Computed values

Formula, Method, Remark, Result
Pnma La2TiO5(001) on Fd-3m Si(110), r2SCAN+rVV10, -, work of separation 1.84 J/m²; shortest distance across 1.68 Å; interface dipole -2.76 eV
Ta2O5(110)–Pd(001) interface, r2SCAN+rVV10, this method failed a lab check: a work of adhesion's change between two substrates, work of separation 1.25 J/m²; work of adhesion (at most twice the metal's surface energy) 1.25 J/m²; contact angle 114 degrees
Ir(111)/BaO2H2(10-1) junction, r2SCAN+rVV10, this method failed a lab check: work of separation, work of separation 0.968 J/m²
Nb3B2(100)/WC(10-10) junction, r2SCAN+rVV10, -, work of separation 5.10 J/m²; shortest distance across 1.51 Å; contact potential -0.925 eV
P-3m1 PtTe2(0001) on C2/c SrSiO3(11-1), r2SCAN+rVV10, this method failed a lab check: work of separation, work of separation 0.314 J/m²
R3m InSe(0001) on P21/c BaO2H2(001), r2SCAN+rVV10, -, work of separation 0.272 J/m²; shortest distance across 3.12 Å; interface dipole 0.0668 eV
"F-43m BeTe(100) on Pm-3m BaSnO3(100), fit 3", r2SCAN+rVV10, -, work of separation 2.19 J/m²; shortest distance across 1.57 Å; interface dipole 1.53 eV
"TiGa3(001)/Al(100) junction, lattice match 4", r2SCAN+rVV10, -, work of separation 2.52 J/m²; shortest distance across 2.56 Å; contact potential 0.0101 eV
GaAs(110)/CaTa4O11(11-20) junction, r2SCAN+rVV10, -, work of separation 0.845 J/m²; shortest distance across 1.91 Å; interface dipole 0.619 eV
PbO(100)/Si(110) junction, r2SCAN+rVV10, -, work of separation 0.337 J/m²; shortest distance across 3.11 Å; interface dipole -1.00 eV
Pnma ZrPtGe(100) on Pm-3m YAg(110), r2SCAN+rVV10, -, work of separation 2.92 J/m²; shortest distance across 2.58 Å; contact potential 1.60 eV
"Fm-3m SrF2(111) on Pm-3m BaSnO3(100), fit 3", r2SCAN+rVV10, -, work of separation 0.747 J/m²; shortest distance across 2.10 Å; interface dipole -0.291 eV